Simulation summary

SnS [Fm3̄m, #225], same cell size and shape as SnSe
functional: PBE
average nearest-neighbor distance ⟨d_NN⟩: 3.026 Å
mean bond length between the S site and its 6 nearest neighbours: 3.026 Å